Computed values

Within DFT-r2SCAN, substitutional Si on the P site at the P core of the undissociated 60° dislocation in gallium phosphide (GaP) [#216] (Burgers vector 1/2⟨110⟩, line along ⟨110⟩, glide plane (111), core structure: glide set, with a 5/7 ring and a single period, one defect per 15.4 Å of line) is found to have a d$_{NN}$(Si) at the dislocation core, q = +1 of 2.21 Å, a net atomic charge of Si at the dislocation core from Löwdin population analysis, charge state +1 of 0.16 e, a distance of the lowest-energy site from the dislocation core centre, charge state +1 of 0.9 Å and an excess Voronoi volume, in the undecorated dislocation core, of the lowest-energy site for defect charge +1 of 6.5 %.

Within DFT-r2SCAN, Ga-site Si at the Ga-core Frank partial dislocation of vacancy character in gallium arsenide (GaAs) [#216] (b = 1/3⟨111⟩, ξ = ⟨110⟩, SF plane (111), best core geometry from the search, supercell length 16.0 Å per defect along the line) is found to have a d$_{min}$(Si–X) in bulk, X = any neighboring atom, charge state +1 of 2.40 Å and a Löwdin partial charge of Si in the bulk for the +1 charge state of 0.38 e.

Within DFT-r2SCAN, Si_C at the extrinsic Frank partial in C [#227] (Burgers vector 1/3⟨111⟩, line along ⟨110⟩, fault plane (111), core structure: 5/7 ring, with every atom fourfold, one defect per 10.1 Å of line) is found to have a d$_{NN}$(Si) at the dislocation core, q = 0 of 1.73 Å, a net atomic charge of Si at the dislocation core from Löwdin population analysis, charge state 0 of 1.20 e, a distance of the lowest-energy site from the dislocation core centre, charge state 0 of 1.5 Å and an excess Voronoi volume, in the undecorated dislocation core, of the lowest-energy site for defect charge 0 of 11.5 %.